{"compound": "reaction SiH3CH3* → CH3* + SiH3* on Co/Si-terminated CoSi(100) precovered with 6.8 CH3 per nm²", "system": "cell cross-section 1.17 nm^2", "method": "optB88-vdW//rev-vdW-DF2", "remark": "not checked against measurements; the layer rearranges into a higher form than its reference, and a lower one may exist", "surface reaction energy ΔE, each adsorbate in its own cell [eV]": 0.56}
{"compound": "AsH3 adsorbed at the bare (10-10) facet of AlN", "system": "molecular adsorbate, areal density 1.08 nm⁻²", "method": "RPBE-D3//r2SCAN+rVV10", "remark": "not checked against measurements; at best metastable, as a reacted form is lower in r2SCAN+rVV10", "adsorption energy (negative if bound) [eV]": -0.89}
{"compound": "GaN", "system": "Mn substitutional on Ga next to a B substitutional on Ga (Mn_Ga–B_Ga), charge +2, spin 1, about Cs symmetry, nucleus: Ga with 4 N at 1.93 to 2.03 Å, 3.19 Å from the atom with the most spin, mean of 2 alike", "method": "PBEsol on HSE06 geometries", "remark": "the isotropic part lacks core polarization", "⁶⁹Ga isotropic hyperfine coupling [MHz]": 30.8, "dipolar hyperfine coupling T(⁶⁹Ga) (A∥ = A_iso + 2T) [MHz]": 2.62}
{"compound": "4H-SiC", "space_group": "P63mc", "system": "N on C's site next to O on C's site, on the hexagonal site of C and the hexagonal site of C, net spin 1 μB at charge +2 and 0 μB at charge +1, in a metastable form at charge +1", "method": "HISS + one-dimensional multiphonon theory with HSE06 coupling", "remark": "the pair isn't bound at some charges; such values missed their lab check badly, and real capture can be far faster", "hole capture cross section by direct multiphonon emission at room temperature for the defect in charge state +1 [cm²]": 5e-20}